DFT results

Task: estimate the r²SCAN result for H_O (one H on an O site) in amorphous In-Ga-Zn oxide with In:Ga:Zn = 1:3:2 (avg. over sites) (remark: a learned potential made the glass; not checked against measurements).
Answer: reaction energy (eV/H) for vacancy filling from gaseous H2, empty q = 0, filled q = +1, Fermi level pinned at the CBM, negative = favorable -0.27 eV and reaction energy (eV/H) for vacancy filling from gaseous H2, empty q = +2, filled q = +1, Fermi level pinned at the CBM, negative = favorable -0.52 eV

Q: What does r²SCAN give for H_O (one H on an O site) in amorphous In-Ga-Zn oxide with In:Ga:Zn = 2:1:2 (avg. over sites) (remark: a learned potential made the glass; not checked against measurements)?
A: The reaction energy (eV/H) for vacancy filling from gaseous H2, empty q = 0, filled q = +1, Fermi level pinned at the CBM, negative = favorable is -0.77 eV and the reaction energy (eV/H) for vacancy filling from gaseous H2, empty q = +2, filled q = +1, Fermi level pinned at the CBM, negative = favorable is -0.43 eV.

Task: estimate the DD-PBE0 result for an O vacancy holding two H in amorphous In-Ga-Zn oxide (In:Ga:Zn = 2:1:1) (avg. over sites) (remark: a learned potential made the glass; not checked against measurements).
Answer: reaction energy (eV/H) for vacancy filling from gaseous H2, empty q = 0, filled q = 0, Fermi level pinned at the CBM, negative = favorable 0.22 eV and reaction energy (eV/H) for vacancy filling from gaseous H2, empty q = +2, filled q = 0, Fermi level pinned at the CBM, negative = favorable -0.22 eV

Q: What does HSE06 give for an O vacancy holding one H in amorphous In-Ga-Zn oxide (In:Ga:Zn = 4:1:1) (mean over 3 sites with 4 In around the site) (remark: a learned potential made the glass; not checked against measurements)?
A: The reaction energy (eV/H) for vacancy filling from gaseous H2, empty q = 0, filled q = +1, Fermi level pinned at the CBM, negative = favorable is -0.60 eV and the reaction energy (eV/H) for vacancy filling from gaseous H2, empty q = +2, filled q = +1, Fermi level pinned at the CBM, negative = favorable is 0.08 eV.

Q: What does DD-PBE0 give for an O vacancy with two H inside, in amorphous InZnO (cation ratio In:Zn = 5:1) (avg. over sites) (remark: a learned potential made the glass; not checked against measurements)?
A: The reaction energy (eV/H) for vacancy filling from gaseous H2, empty q = +2, filled q = 0, Fermi level pinned at the CBM, negative = favorable is 0.39 eV and the reaction energy (eV/H) for vacancy filling from gaseous H2, empty q = 0, filled q = 0, Fermi level pinned at the CBM, negative = favorable is 0.05 eV.

Task: estimate the HSE06 result for one H trapped in an O vacancy in amorphous InGaZnO4 (mean over 7 sites with 1 In + 1 Ga + 1 Zn around the site) (remark: a learned potential made the glass; not checked against measurements).
Answer: reaction energy (eV/H) for vacancy filling from gaseous H2, empty q = 0, filled q = +1, Fermi level pinned at the CBM, negative = favorable -0.53 eV and reaction energy (eV/H) for vacancy filling from gaseous H2, empty q = +2, filled q = +1, Fermi level pinned at the CBM, negative = favorable -0.50 eV

Task: estimate the HSE06 result for an O vacancy with two H inside, in amorphous InGaO (cation ratio In:Ga = 2:1) (avg. over sites) (remark: a learned potential made the glass; not checked against measurements; only 4 of 8 sites gave a value).
Answer: reaction energy (eV/H) for vacancy filling from gaseous H2, empty q = 0, filled q = 0, Fermi level pinned at the CBM, negative = favorable 0.16 eV and reaction energy (eV/H) for vacancy filling from gaseous H2, empty q = +2, filled q = 0, Fermi level pinned at the CBM, negative = favorable 0.56 eV

Task: estimate the DD-PBE0 result for an O vacancy holding two H in amorphous In-Ga-Zn oxide (In:Ga:Zn = 4:2:3) (avg. over sites) (remark: a learned potential made the glass; not checked against measurements).
Answer: reaction energy (eV/H) for vacancy filling from gaseous H2, empty q = 0, filled q = 0, Fermi level pinned at the CBM, negative = favorable 0.22 eV and reaction energy (eV/H) for vacancy filling from gaseous H2, empty q = +2, filled q = 0, Fermi level pinned at the CBM, negative = favorable -0.01 eV